## bilayer of a-HfO$_2$ on top of a-Al$_2$O$_3$, Hf atom (bonded to 8 O at 2.03 to 2.76 Å; 2.3 Å into the amorphous HfO2 from the interface) in a stack
HSE06 hybrid DFT results
remark: one small model of the interface
intrinsic-atomic-orbital (IAO) charge of Hf (ground state): 1.60 e

## substitutional chlorine impurity (Cl_O) in low-density (5.53 g cm⁻³) amorphous InGaZnO$_4$, oxygen site, original nearest neighbors: Ga 1.86 Å, Zn 1.96 Å, In 2.11 Å
HISS results
remark: a learned potential made the glass; not checked against measurements; one site in one model
transition level below conduction band (+1/-1): -0.06 eV

## loss of one H atom from adsorbed CH$_2$CH to the N/Ti-terminated TiN(100) surface, leaving CH$_2$C* and H*
harmonic transition-state theory on RPBE//rev-vdW-DF2 results
log10 of the forward rate constant in s⁻¹ (200 °C): -4.6
log10 of the forward rate constant in s⁻¹ (300 °C): -1.8
log10 of the forward rate constant in s⁻¹ (400 °C): 0.1
log10 of the backward rate constant in s⁻¹ (300 °C, per site at unit coverages): 8.9

## free-standing HfO$_2$ slab (parent phase: polar orthorhombic Pca21, orientation: (001), cation layers: 3), polar axis [001], adsorbed species: OH⁻ (positive face) and H⁺ (negative face), 1 each per 26 Å²
LDA on r²SCAN+rVV10 geometries results
remark: not checked against measurements; sensitive to the arrangement of H
vacuum level at the polarization's positive face minus that at its negative face: -0.17 eV

## elementary step CH$_3$* + * → CH$_2$* + H* on Ru(0001)
harmonic transition-state theory on r²SCAN+rVV10//rev-vdW-DF2 results
remark: the same calculation in rev-vdW-DF2 missed its lab check on barriers
log10 of the forward rate constant in s⁻¹ (200 °C): 9.4
log10 of the forward rate constant in s⁻¹ (300 °C): 10.0
log10 of the forward rate constant in s⁻¹ (400 °C): 10.5
log10 of the backward rate constant in s⁻¹ (300 °C, per site at unit coverages): 7.0

## Mo_4 cluster supported on a MoTe$_2$ monolayer, most favorable adsorption geometry found, cluster unreacted with the surface
HSE06+D3(BJ)//r²SCAN+rVV10 results
remark: the same calculation in r2SCAN+rVV10 missed its lab check; an atom lies within the surface; includes the cost of raising sunken adatoms to the surface; the program warned about an electronic state
binding energy per atom against isolated adatoms (positive if bound): -1.01 eV

## interstitial C at the interfaces of SiO$_2$ with both polar surfaces of 4H-SiC, 1.0 Å into the amorphous SiO2 from interface 1, the Si face, (0001), of 4H-SiC against SiO2, bonded to 1 H + 1 O + 1 Si at charge +2, bonded to 1 O + 3 Si at charge -2, Fermi level at the VBM of 4H-SiC, against graphite
r2SCAN meta-GGA results
remark: one site in one model; includes a wider rearrangement of the stack; not checked against measurements
formation energy (charge -1): 6.73 eV

## Ta (space group Im-3m), in shear on (112) along [-1-11], other stresses relaxed
r2SCAN meta-GGA results
remark: not checked against measurements; approximate; only a few wavevectors were tested
true stress at the first instability (by a soft phonon): 5.99 GPa
engineering shear strain at the first instability: 15.9 %

## amorphous Ga-Zn-O with Ga:Zn = 2:1, H atom (neighbours Zn at 1.71 Å (which has 3 O), Ga at 1.76 Å (4 O); nearest O at 2.45 and 2.56 Å) at an O vacancy holding one H (charge 0; as H on metal; the missing O was bonded to 2 Ga and 2 Zn; nearest metals Zn at 1.7 Å, Ga at 2.1 Å, Zn at 2.4 Å, Ga at 2.5 Å and Ga at 3.5 Å)
r2SCAN meta-GGA results
remark: a learned potential made the glass; this form is never the stable one in HSE06
net s spin on the atom (in its PAW sphere): 0.001 electrons

## cubic rocksalt (B1) AlN with 33.3% chromium substitution on the cation sublattice, zero stress, one Al$_{32}$Cr$_{16}$N$_{48}$ special quasirandom structure (SQS)
r2SCAN meta-GGA results
remark: not checked against measurements; an electronic state is unsure
lattice constant a: 4.091 Å

## CH$_3$-functionalized a-SiO$_2$ with 4.1 Si-CH$_3$ sites per nm², C atom (bonded to H, O and 2 C) of intact adsorbed AlMe2(OiPr), adsorbate coverage of 0.69 per nm²
PBEsol ΔSCF on r²SCAN+rVV10 geometries results
remark: its lab check passed, but had no case like this; one small patch, and a learned potential made the glass
core-level C 1s binding energy (from the vacuum level of the adsorbate-free surface, calibrated to one measured line): 291.67 eV

## amorphous phase of In-Ga-Zn-O with 10:1:1 cation stoichiometry, O atom (bonded to 3 In; 2.45 Å from the defect) at an O vacancy holding one H (charge -1; as H on metal; the missing O was bonded to 4 In; nearest metals In at 2.2 Å, In at 2.4 Å, In at 2.5 Å, In at 2.6 Å and In at 2.6 Å)
r2SCAN meta-GGA results
remark: such values missed their lab check; a learned potential made the glass; it may ionize in a larger cell; metals trap two of the electrons, and in HSE06 such forms are almost never as stable as charge +1
quadrupole coupling C_Q of ¹⁷O: 4.09 MHz
field-gradient asymmetry η: 0.48